Calculated properties

When Sb4Se4TeS (C2/m) is calculated with DFT (LDA) (remark: doubtful: it includes the strain energy of another functional's geometry), the energy of mixing from Sb2Se2Te and Sb2Se2S in the R-3m structure is 20.38 meV/atom.